According to r2SCAN meta-GGA, ScPuO5 (scandium plutonium oxide) in #15 has an atomic volume of 13.9 A^3/atom.
At the r2SCAN meta-GGA level, Rb3K2TeO6 in #12 shows an atomic volume of 18.7 A^3/atom.
At the r2SCAN+rVV10 level, Sr4As2O in #11 shows an atomic volume of 29.4 A^3/atom.
At the r2SCAN meta-GGA level, Sc6ZnP2Se3 in #12 shows an atomic volume of 19.9 A^3/atom.
According to r2SCAN meta-GGA, Cu2AuGe in Pnma has an atomic volume of 14.6 A^3/atom.
According to r2SCAN+rVV10, Sn3O2F2 in #62 has an atomic volume of 20.0 A^3/atom.
At the r2SCAN+rVV10 level, Nb2PdSe4S2 in #12 shows an atomic volume of 21.2 A^3/atom.
According to r2SCAN meta-GGA, Na2FeS2 (sodium iron sulfide) in #72 has an atomic volume of 20.3 A^3/atom.